{"compound": "clinopyroxene CaMgSi2O6", "method": "LDA", "mean separation ⟨d⟩ between magnesium and its 6 closest neighbors [angstrom]": 2.048}
{"compound": "Ta2O5", "space_group": "Pmmn, #59", "system": "(010) face, 19.7 Å slab", "experiment": "Ta2O5 (phase not stated): electron affinity 3.2 eV", "method": "PBE", "electron affinity (EA) [eV]": 4.5}
{"compound": "1T-TiSe2", "space_group": "P-3m1", "system": "sheet, 1 layer", "method": "PET-OMat-S (machine-learned potential)", "remark": "doubtful: it includes the strain energy of another functional's geometry", "ΔE_f [eV per atom]": -1.1}
{"compound": "ordered Sn0.5Ge0.25Si0.25O2", "space_group": "P2/m, #10", "method": "PBE", "volume per atom [Å^3/atom]": 11}
{"compound": "Ga4ScAlN6", "space_group": "Cm, #8", "method": "r2SCAN+D3(BJ)", "Voigt–Reuss–Hill shear modulus [GPa]": 91.07, "VRH Young's modulus [GPa]": 235.7, "ω_max(Γ) of the simulation cell [1/cm]": 750.6, "enthalpy of mixing ΔH_mix from the Cm end members Ga2AlN3 and Ga2ScN3 [meV per atom]": 8.496, "Voigt-Reuss-Hill Poisson ratio ν_VRH": 0.294, "aggregate compressional wave velocity V_P [km s⁻¹]": 7.748}
{"compound": "Pb3S2Se", "space_group": "Imm2, #44", "method": "PBE", "a [angstrom]": 4.296, "lattice parameter b [angstrom]": 18.21, "cell length c [angstrom]": 4.321, "mass per unit volume [g/cm3]": 7.513, "nearest-neighbor distance averaged over all atoms [angstrom]": 2.962, "shortest interatomic distance [angstrom]": 2.935}
{"compound": "m-ZrO2", "system": "(010) face, 7.8 Å slab", "experiment": "ZrO2 (monoclinic, P21/c): mean surface energy 2.9 J/m² (surface enthalpy, hydrated surface, averaged over facets, calorimetry on nanoparticles)", "method": "LDA", "remark": "doubtful: the cell's symmetry or starting geometry may have kept it from a lower structure", "surface formation energy [J m⁻²]": 2.8}
{"compound": "Zr2Au", "space_group": "I4/mmm, #139", "system": "(100) face, 5.0 Å slab", "method": "PBE", "WF [eV]": 3.7}
{"compound": "ordered TaTe0.5S1.5", "system": "two-dimensional structure", "method": "revPBE", "calculated energy gap [eV]": 0.0}
{"compound": "PbSnSSe", "space_group": "R3m, #160", "method": "PBE", "remark": "without LO-TO splitting", "highest-frequency Γ mode without LO–TO splitting [1/cm]": 181}
{"compound": "TiNiCuZn", "space_group": "P4mm, #99", "system": "(110) face, 6.5 Å slab", "method": "PBE", "nearest-neighbor distance averaged over all atoms [angstrom]": 2.491, "separation of the film's two opposite outermost atomic planes [angstrom]": 4.403, "shortest interatomic distance [angstrom]": 2.385}
{"compound": "Mg5CdO6", "space_group": "C2/m", "system": "(100) surface, 9.2 Å film", "method": "r2SCAN", "remark": "doubtful: it includes the strain energy of another functional's geometry", "surface formation energy [J m⁻²]": 2.5}